Calculated properties

When the silver indium gallium oxide Ag3In2GaO6 [C2/m, No. 12] is calculated with PBEsol+D3(BJ) (remark: doubtful: it includes the strain energy of another functional's geometry), the ΔH_mix relative to AgInO2 (R-3m) and AgGaO2 (R-3m) is 11.02 meV/atom.